{"formula": "BaRuAl3", "sg": "Pm-3m", "xc": "DFT (r2SCAN)", "absorption of a small sphere in water (400 to 700 nm) [μm²/μm³]": 9.3, "absorption of a small sphere in water (700 to 1350 nm) [μm²/μm³]": 4.7}
{"formula": "intermetallic La4Au3Ga", "sg": "Pmm2, #25", "xc": "DFT (r2SCAN)", "absorption of a small sphere in water (400 to 700 nm) [μm²/μm³]": 30, "absorption of a small sphere in water (700 to 1350 nm) [μm²/μm³]": 5.8}
{"formula": "intermetallic Y3Cu2Ag3", "sg": "P-62m, #189", "xc": "DFT (r2SCAN)", "absorption of a small sphere in water (400 to 700 nm) [μm²/μm³]": 27, "absorption of a small sphere in water (700 to 1350 nm) [μm²/μm³]": 5.9}
{"formula": "Tm2Au2Sn", "sg": "P42/mnm", "xc": "DFT (r2SCAN)", "absorption of a small sphere in water (400 to 700 nm) [μm²/μm³]": 16, "absorption of a small sphere in water (700 to 1350 nm) [μm²/μm³]": 3.8}
{"formula": "intermetallic Sr5Pd2Ga", "sg": "I4/mcm, #140", "xc": "DFT (r2SCAN)", "absorption of a small sphere in water (400 to 700 nm) [μm²/μm³]": 33, "absorption of a small sphere in water (700 to 1350 nm) [μm²/μm³]": 7.1}
{"formula": "MoNi12Ge3 (molybdenum nickel germanide)", "sg": "P4/mmm, #123", "xc": "DFT (r2SCAN)", "absorption of a small sphere in water (400 to 700 nm) [μm²/μm³]": 13, "absorption of a small sphere in water (700 to 1350 nm) [μm²/μm³]": 2.5}
{"formula": "U5Re3C8 (uranium rhenium carbide)", "sg": "P4/mbm, #127", "xc": "DFT (r2SCAN)", "absorption of a small sphere in water (400 to 700 nm) [μm²/μm³]": 12, "absorption of a small sphere in water (700 to 1350 nm) [μm²/μm³]": 4.8}
{"formula": "intermetallic TaRu6Ga5", "sg": "Cmmm, #65", "xc": "DFT (r2SCAN)", "absorption of a small sphere in water (400 to 700 nm) [μm²/μm³]": 9.3, "absorption of a small sphere in water (700 to 1350 nm) [μm²/μm³]": 9.6}
{"formula": "Sc3Ni", "sg": "Pnma", "xc": "DFT (r2SCAN)", "absorption of a small sphere in water (400 to 700 nm) [μm²/μm³]": 17, "absorption of a small sphere in water (700 to 1350 nm) [μm²/μm³]": 5.0}
{"formula": "CaNiCuZn", "sg": "R3m", "xc": "DFT (r2SCAN)", "absorption of a small sphere in water (400 to 700 nm) [μm²/μm³]": 23, "absorption of a small sphere in water (700 to 1350 nm) [μm²/μm³]": 6.3}
{"formula": "intermetallic La2RhAgIn", "sg": "P21/m, #11", "xc": "DFT (r2SCAN)", "absorption of a small sphere in water (400 to 700 nm) [μm²/μm³]": 16, "absorption of a small sphere in water (700 to 1350 nm) [μm²/μm³]": 5.8}
{"formula": "intermetallic SrPdZn4", "sg": "Pmma, #51", "xc": "DFT (r2SCAN)", "absorption of a small sphere in water (400 to 700 nm) [μm²/μm³]": 25, "absorption of a small sphere in water (700 to 1350 nm) [μm²/μm³]": 3.3}
{"formula": "AuAlBi", "sg": "P4/nmm", "xc": "DFT (r2SCAN)", "absorption of a small sphere in water (400 to 700 nm) [μm²/μm³]": 9.9, "absorption of a small sphere in water (700 to 1350 nm) [μm²/μm³]": 3.1}
{"formula": "intermetallic VGaAl", "sg": "Cmmm, #65", "xc": "DFT (r2SCAN)", "absorption of a small sphere in water (400 to 700 nm) [μm²/μm³]": 10, "absorption of a small sphere in water (700 to 1350 nm) [μm²/μm³]": 5.2}
{"formula": "intermetallic CaSc2Ga4", "sg": "Immm, #71", "xc": "DFT (r2SCAN)", "absorption of a small sphere in water (400 to 700 nm) [μm²/μm³]": 19, "absorption of a small sphere in water (700 to 1350 nm) [μm²/μm³]": 6.5}
{"formula": "intermetallic CaIrSn2", "sg": "Cmcm, #63", "xc": "DFT (r2SCAN)", "absorption of a small sphere in water (400 to 700 nm) [μm²/μm³]": 15, "absorption of a small sphere in water (700 to 1350 nm) [μm²/μm³]": 7.2}
{"formula": "intermetallic Sr2Pt3", "sg": "Immm, #71", "xc": "DFT (r2SCAN)", "absorption of a small sphere in water (400 to 700 nm) [μm²/μm³]": 16, "absorption of a small sphere in water (700 to 1350 nm) [μm²/μm³]": 6.4}
{"formula": "intermetallic HfTi4Ru5", "sg": "P4/mmm, #123", "xc": "DFT (r2SCAN)", "absorption of a small sphere in water (400 to 700 nm) [μm²/μm³]": 6.8, "absorption of a small sphere in water (700 to 1350 nm) [μm²/μm³]": 3.0}
{"formula": "Ti3Ir4Zn", "sg": "Pmma", "xc": "DFT (r2SCAN)", "absorption of a small sphere in water (400 to 700 nm) [μm²/μm³]": 8.5, "absorption of a small sphere in water (700 to 1350 nm) [μm²/μm³]": 4.4}
{"formula": "Pd5Cu7", "sg": "C2/m", "xc": "DFT (r2SCAN)", "absorption of a small sphere in water (400 to 700 nm) [μm²/μm³]": 20, "absorption of a small sphere in water (700 to 1350 nm) [μm²/μm³]": 4.5}
{"formula": "Sr2Au6ZnGe", "sg": "C2/m", "xc": "DFT (r2SCAN)", "absorption of a small sphere in water (400 to 700 nm) [μm²/μm³]": 24, "absorption of a small sphere in water (700 to 1350 nm) [μm²/μm³]": 4.0}
{"formula": "intermetallic Sc3Ni8In", "sg": "R3m, #160", "xc": "DFT (r2SCAN)", "absorption of a small sphere in water (400 to 700 nm) [μm²/μm³]": 17, "absorption of a small sphere in water (700 to 1350 nm) [μm²/μm³]": 3.7}
{"formula": "intermetallic BaAu3Al", "sg": "Immm, #71", "xc": "DFT (r2SCAN)", "absorption of a small sphere in water (400 to 700 nm) [μm²/μm³]": 28, "absorption of a small sphere in water (700 to 1350 nm) [μm²/μm³]": 6.1}
{"formula": "La4Bi2N2S", "sg": "C2/m, #12", "xc": "r2SCAN+rVV10", "absorption of a small sphere in water (400 to 700 nm) [μm²/μm³]": 7.5, "absorption of a small sphere in water (700 to 1350 nm) [μm²/μm³]": 4.5}